## pristine Ta(110), surface Ta atom (bonded to H and 10 Ta, and to C and Si of the adsorbate; 0.2 Å above the adsorbate-free surface's top heavy atom) beside the adsorbed product of the step SiHMe3 → SiMe3* + H*, adsorbate coverage of 0.81 per nm²
r²SCAN ΔSCF on r²SCAN+rVV10 geometries results
remark: its lab check passed, but had no case like this; the product may have lower forms
Ta 4f7/2 BE (vs. EF, one-point calibration to experiment): 22.10 eV
ΔBE(Ta 4f7/2) vs. the substrate peak: 0.54 eV
ΔBE_initial(Ta 4f7/2) vs. substrate peak: 0.64 eV
final-state term of ΔEB(Ta 4f7/2) relative to the substrate peak: -0.10 eV

## bare cubic TaN(100), distorted, surface Ta atom (bonded to 5 N, and to Cl of the adsorbate; 0.7 Å below the adsorbate-free surface's top heavy atom; one of 2 alike) beside intact adsorbed ZrCl4, coverage 0.65 per nm²
r²SCAN ΔSCF on r²SCAN+rVV10 geometries results
remark: its lab check passed, but had no case like this; the thin slab distorts; the surface is metastable, as it has a lower form; the slab is probably too thin, so it may be 0.4 eV off; its calibration, in a metal, may not carry over
Ta 4f7/2 BE (vs. EF, one-point calibration to experiment): 24.09 eV